r2SCAN+rVV10 gives one He atom in amorphous AlN (at one cell's bottleneck, in a ring of 4 Al and 4 N atoms, centred 1.69 Å from the nearest atom of the undisturbed glass, closest contact He to Al 1.80 Å) (remark: a learned potential made the glass; bonds of the glass change; counted from a lower form of the glass) a jump distance of 2.5 Å, a max. net displacement of a matrix atom in the diffusion jump of 0.3 Å, a single-hop migration barrier from the shallower site (coarser settings) of 0.32 eV and a saddle-point energy of that single hop relative to its lower-energy endpoint (lower-precision settings) of 1.13 eV.

r2SCAN + Boltzmann transport with a constant mean free path predicts that Zr2PbC MAX phase (r2SCAN structure) (remark: this method missed its lab check; so anisotropic that a polycrystal's value can lie far from the mean) has a Hall carrier concentration nH at 295 K (from the magnitude of the mean RH) of 2.28 ×10²² cm⁻³ and a Hall-effect mobility at 295 K per nm of carrier mean free path of 1.96 cm2/V·s.

scalar-relativistic LDA predicts that a two-atom system of uncharged Si and Mn in free space (lowest electronic state found, relative to the separate atoms) (remark: not checked against measurements) has a potential energy of interaction with the atoms 0.15 Å apart of 11823.0 eV, a potential energy of interaction with the atoms 0.2 Å apart of 6761.3 eV, a potential energy of interaction with the atoms 0.25 Å apart of 4314.7 eV, a potential energy of interaction with the atoms 0.3 Å apart of 2859.7 eV, a potential energy of interaction with the atoms 0.35 Å apart of 1930.1 eV and a potential energy of interaction with the atoms 0.4 Å apart of 1346.4 eV.

transition-state theory on HSE06-D3(BJ)//r2SCAN+rVV10 predicts that the reaction N-Hf(NEtMe)3* + NH3 + NH3 → N-Hf(NH2)(NEtMe)2* + HNEtMe + NH3 (co-reactant's ligand exchange; following N-H* + Hf(NEtMe)4 → N-Hf(NEtMe)3* + HNEtMe; the grafted Hf is bonded to one NH and one NH2 of the surface) on β-Si3N4(0001) surface with 6.0 NH2/nm² and 6.0 NH/nm² (1.50 nm² cell) (remark: r2SCAN+rVV10 missed its lab check on barriers; the products lie above the transition state) has a common logarithm of the rate constant in s⁻¹ for the adsorbed reactant to cross the barrier at 100 °C of 1.0, a common logarithm of the rate constant in s⁻¹ for the adsorbed reactant to cross the barrier at 200 °C of 3.3, a common logarithm of the rate constant in s⁻¹ for the adsorbed reactant to cross the barrier at 300 °C of 4.7 and a common logarithm of the rate constant in s⁻¹ for the adsorbed reactant to cross the barrier at 400 °C of 5.8.

DFT-LDA gives perovskite BaTiO3 with 2 Hf for Ti in 8 formula units (one quasi-random cell, stress-free, space group Cm, pseudocubic axes a ≤ b ≤ c) (remark: the same calculation in r2SCAN+rVV10 missed its lab check; the cell is polar, so this may be a frozen ferroelectric's response) an a-axis soft-mode frequency of 164 1/cm, a frequency of the soft mode polarized along b of 164 1/cm, a wavenumber of the soft transverse optical phonon polarised along c of 161 1/cm, a soft-mode fraction of the ionic dielectric constant along a of 0.15, a fraction of the b-axis ionic permittivity due to the soft mode of 0.15 and a soft-mode share of the c-axis lattice permittivity of 0.33.

HSE06 on r2SCAN geometries predicts that a Ga atom (bonded to 5 O; 2.44 Å from the defect) at interstitial H (charge +1; as a hydroxyl; nearest metals Zn at 2.4 Å, Zn at 2.4 Å, Zn at 2.4 Å, Ga at 2.4 Å and In at 2.7 Å) in reduced-density amorphous InGaZnO4 (ρ = 5.53 g cm⁻³) (remark: such values missed their lab check; a learned potential made the glass) has a nuclear quadrupole coupling constant C_Q of ⁷¹Ga of 19.3 MHz.

r2SCAN-D4//ωB97X-D3(BJ) predicts that gaseous TeOF2 (name: difluorooxotellurium) (remark: this method's mean absolute error is over its lab check's limit) has an electron affinity (adiabatic) of 2.10 eV.

B2GP-PLYP-D3(BJ)//ωB97X-D3(BJ) gives gaseous SnH3(SMe) (name: trihydrido(methanethiolato)tin) (remark: not checked against measurements) a vertical IP of 8.85 eV, an adiabatic ionisation potential (AIP) of 8.51 eV, an electron affinity (adiabatic) of 0.14 eV and a vertical detachment energy of the anion of 1.51 eV.

optB88-vdW//rev-vdW-DF2 predicts that an adlayer of CH3O on Si-terminated HfSi(210) (axes b < c < a) (1.07 nm² cell) (remark: not checked against measurements; the surface itself rearranges; at best metastable in rev-vdW-DF2) has an adsorbate formation energy, averaged over all adsorbates at 10.3/nm², with respect to CH4(g), H2O(g) and H2(g) of 0.05 eV.

RPBE//r2SCAN+rVV10 predicts that the reaction Hf* + 4 F* + C2H6(g) → Hf vacancy + HfF3(C2H5)(g) + HF(g) at a top Hf atom (originally bonded to 6 F) on amorphous form of HfF4 (1.39 nm² cell) (remark: r2SCAN+rVV10 missed its lab check on which materials etch; one site of one small amorphous model) has a ΔE_overall per atom removed of 3.02 eV.

HSE06 hybrid DFT predicts that an interstitial molybdenum atom in Si-I (charge +1, spin 1/2, about C3v symmetry, nucleus: Si with 4 Si at 2.35 to 2.46 Å and 1 Mo at 2.72 Å, 2.72 Å from the atom with the most spin, mean of 3 alike) (remark: sensitive to the k-mesh; the isotropic part lacks core polarization) has a smallest-magnitude principal value of the ²⁹Si hyperfine tensor of 0.30 MHz, a ²⁹Si principal hyperfine coupling constant (intermediate in magnitude) of -0.38 MHz and a largest-magnitude principal component of A(²⁹Si) of -29.8 MHz.

binary-encounter-Bethe (BEB) theory on Hartree-Fock orbitals with an ωB97M-V threshold gives gaseous MoPhCl5 (name: pentachloro(phenyl)molybdenum) (remark: not checked against measurements; Hartree-Fock's electronic state may differ from DFT's) a maximum of the total ionization cross section σ_ion(E) for electron collisions of 30.6 Å² and an electron impact energy at maximum σ_ion of 74 eV.

r2SCAN+rVV10 gives the reaction Si-F + HF → Si-F + HF of one molecule with one Si-F bond in F-doped silicon oxide (SiOF) with 7 at.% F (amorphous Si36F8O68 model) (at one 1.59 Å bond picked as typical, with the attacked Si bonded to 1 F and 3 O, and the leaving F to 1 Si) (remark: the glass is a bond-switching model) a calculated E_LUMO − E_HOMO at Γ for the starting cell without the molecule of 6.45 eV, a calculated Eg (supercell, Γ, pre-reaction complex) of 6.42 eV, a calculated gamma-point energy gap of the simulation cell at the TS geometry of 6.40 eV and a calculated Γ–Γ gap of the periodic cell in the product configuration of 6.45 eV.

rev-vdW-DF2 predicts that Mo_W defect in a free-standing 2H-WTe2 monolayer has a stable defect charge q (EF = midgap) of 0.00 e.

PBE0-D3(BJ) predicts that gaseous WF6(PH3) has a permanent electric dipole moment of 0.58 D, a HOMO eigenvalue of -7.92 eV, a calculated energy difference between the LUMO and the HOMO of 3.41 eV, a zero-point vibrational energy of 102.6 kJ mol⁻¹, a molar entropy under standard conditions of pressure, 298 K of 484 J/(mol K) and an ω of the strongest IR band (harmonic) of 714 1/cm.

r2SCAN meta-GGA gives an In atom (bonded to 6 O; 2.79 Å from the defect) at interstitial H (charge +1; as a hydroxyl; nearest metals Zn at 2.5 Å, In at 2.6 Å, Ga at 2.7 Å, In at 2.8 Å and Zn at 2.9 Å) in a-InGaZnO (In:Ga:Zn = 1:1:4) (remark: such values missed their lab check, which had only other elements; a learned potential made the glass; the sign means little, as η is near 1) a ¹¹⁵In quadrupole coupling C_Q (eQV_zz/h) of 159 MHz and an electric field gradient asymmetry parameter of 0.99.

RPBE//r2SCAN+rVV10 gives phenylphosphonic acid adsorbed on clean (111) facet of Cu (0.88 nm² cell) (remark: not checked against measurements) a molecular E_ads, negative for exothermic adsorption of 0.47 eV.

r2SCAN+rVV10 predicts that a perovskite SrTiO3/CaHfO3 (001) superlattice (1 and 1 cation planes in turn, stress-free) (remark: not checked against measurements) has an energy measured from the phase-separated perovskites 0.5 SrTiO3 + 0.5 CaHfO3 of 135.8 meV per formula unit.

B2GP-PLYP-D3(BJ)//ωB97X-D3(BJ) gives gaseous NbO⁺ (triplet, cation of: niobium monoxide) (remark: the singlet is spin-contaminated, so the true gap is probably about twice this) an E(singlet) − E(triplet) of 0.24 eV.

optB88-vdW//rev-vdW-DF2 gives the reaction Ti(N(CH3)2)2Cl* + Al(CH3)2Cl2* → Ti(N(CH3)2)2(CH3)Cl* + Al(CH3)Cl2* on Al-terminated Al3Ti(110) (remark: this method puts whole depositions too far uphill) a reaction energy with each species adsorbed separately of -0.11 eV.

scalar-relativistic CCSD(T) predicts that an isolated pair of neutral Ti atoms (lowest electronic state found, head-on collision, by centre-of-mass energy) (remark: not checked against measurements; less sure, as one determinant describes the pair poorly) has a distance of closest approach at 1 eV of 1.596 Å and a distance of closest approach at 3 eV of 1.510 Å.

r2SCAN with spin–orbit coupling gives BaMg2Pb2 in No. 129 (r2SCAN structure) a ⟨vF⟩ of 8.48 ×10⁵ m/s.

r2SCAN meta-GGA predicts that an O atom (bonded to 4 Zn; 3.23 Å from the defect) at an O vacancy (charge +2; the missing O was bonded to 4 Zn; nearest metals Zn at 2.4 Å, Zn at 2.5 Å, Zn at 2.5 Å, Zn at 2.7 Å and Zn at 3.6 Å) in amorphous Ga-Zn oxide (Ga:Zn = 1:5) (remark: not checked against measurements; a learned potential made the glass; without the cell's charged background, about 0.2 eV higher per unit of positive charge; with the core hole its sign may differ) has an initial-state chemical shift of the O 1s binding energy from its mean in the defect-free film of 0.23 eV and a ΔEB(O 1s, initial state) with respect to the same site in the defect-free cell of 0.40 eV.

optB88-vdW//rev-vdW-DF2 predicts that the SiCl3 adsorbate on Ni(111) (remark: the same calculation in rev-vdW-DF2 missed its lab check) has an E_form (ref. HCl(g), SiH4(g), H2(g)) of -3.85 eV.

HISS predicts that an N vacancy near the interface of Si3N4 on the polar faces of Al0.25Ga0.75N (3.4 Å into the amorphous Si3N4 from interface 1, the metal face, (0001), of Al0.25Ga0.75N against Si3N4, at a site bonded to 3 Si) (remark: one site in one model; shallow levels aren't counted; includes a wider rearrangement of the stack) has a preferred charge state in the p-type limit (Fermi level at the Al0.25Ga0.75N VBM) of 1 e and a thermodynamically stable charge state at EF = E_CBM in Al0.25Ga0.75N of -1 e.

ωB97X-D3(BJ) predicts that gaseous AlMe(NMe2)2⁻ (doublet, anion of: bis(dimethylamido)(methyl)aluminium) (remark: the ion is at best metastable) has a Hirshfeld spin population per dimethylamido ligand (lowest value) of 0.09 and a maximum Hirshfeld spin population on a single dimethylamido ligand of 0.11.

HSE06 hybrid DFT gives Ge on Hf's site in HfSiO4 in I41/amd (charge -1, spin 1/2, about C2v symmetry, nucleus: O with 1 Si at 1.63 Å, 1 Ge at 2.07 Å and 1 Hf at 2.23 Å, 2.07 Å from the atom with the most spin, mean of 2 alike) (remark: this charge is never the stable one) an a_iso(¹⁷O) of -103 MHz, an axial component of the ¹⁷O hyperfine tensor, (A∥ − A_iso)/2 of -12.7 MHz, a Voronoi spin population of the atom of 0.082 electrons, a local s-channel spin population (PAW-sphere projection) of 0.012 electrons and a local p-channel spin population (PAW-sphere projection) of 0.064 electrons.

r2SCAN on PBEsol geometries predicts that vacancies created by randomly removing Al atoms in Al3Nb in No. 139 (D022 structure, 3.1 per 100 lattice sites, or 4% of the Al sites) has a density of states at the Fermi level of 0.37 states/(eV atom).

r2SCAN-D4/SMD//B3LYP-D4 predicts that the aqueous cleavage of the Ti-O bond of Ti(OH)3-OTi(OH)3 (a cluster model of TiO2) by NH3 (3 further explicit waters, etchant at 1 mol/L, a path on which the metal first binds the new group) (remark: this method missed its lab check; includes the metal's uptake of water; the metal may hold too few waters; forms with a further bridge, which can be much lower, were left out) has a ΔG(separated reactants → reactant complex) at 25 °C of -21.8 kJ mol⁻¹, a ΔG of TS1 for Ti-N bond formation at 25 °C with respect to the separate reactants of 22.7 kJ mol⁻¹, a relative free energy ΔG of IM1 at 25 °C (bond still intact, new ligand other than water at the metal centre, separated reactants taken as zero) of 0.5 kJ mol⁻¹, a free energy of the hydrogen-transfer transition state TS2 with respect to the isolated reactants at 25 °C of 27.9 kJ mol⁻¹, a relative Gibbs energy ΔG of INT2 (bond uncleaved, incoming non-water group bound to the metal, 25 °C, separated reactants as zero) of 20.2 kJ mol⁻¹ and a Gibbs free energy of TS3 (Ti-O bond cleavage) relative to the separated reactants at 25 °C of 38.4 kJ mol⁻¹.

ωB97M-V//ωB97X-D3(BJ) predicts that the gas-phase dissociation GaMe3(C2H4)⁻ → GaMe3⁻ + C2H4 (remark: not checked against measurements) has an E_diss at 0 K of 0.75 eV.

HISS + transition-state theory with a kT/h prefactor gives normal Zn-O bond near the interface of a-HfO2 on a-InGa3Zn2O8 (0.2 Å into the amorphous InGa3Zn2O8 from interface 2, total charge 0, reaction: Zn-O + H2 → Zn-H + H-O) (remark: one path at one site in one model; not checked against measurements) a decadic logarithm of the ZPVE-corrected rate constant of the reverse reaction in s⁻¹ at 125 °C of 3.5 and a decadic logarithm of the ZPVE-corrected rate constant of the reverse reaction in s⁻¹ at 400 °C of 7.6.

PBE0-D3(BJ)//ωB97X-D3(BJ) predicts that the gas-phase reaction between Ga(CH3)3 and CH3 yielding Ga(CH2)(CH3)2 and CH4 by abstraction (remark: the same calculation in ωB97M-V missed its lab check on activation energies) has a ΔH‡ (298 K, doublet path, vs. separated reactants) of 32.6 kJ mol⁻¹.